Computed values

corundum (Al2O3), Va_{Al} center, charge -2, spin 1/2, about C1 symmetry, nucleus: O with 4 Al at 1.84 to 1.98 Å, 2.62 Å from the atom with the most spin / r2SCAN on HSE06 geometries / eQV_zz/h at the ¹⁷O nucleus 2.02 MHz / Voronoi spin population of the atom 0.021 electrons